Computed values

Formula & Case & Theory & Remark & Singlet TS entropy with respect to the isolated reactants (step 2 of 2, 298 K, 1 bar) [J/(mol K)] & ZPE correction to the TS enthalpy relative to the isolated reactants (singlet surface, step 2 of 2) [kJ mol⁻¹] \\
\hline
gas-phase reaction Al(CH3CH(CH3)O)(CH3)2 + SiH(OSiH3)3 → Al(Si(OSiH3)3)(CH3)2 + CH3CH(CH3)OH & second reactant: a molecular model of a hydride; surface modeled: silica & ωB97X-D3(BJ) & another of the model's groups binds in the highest saddle, which may lie too low & -214.5 & 8.4 \\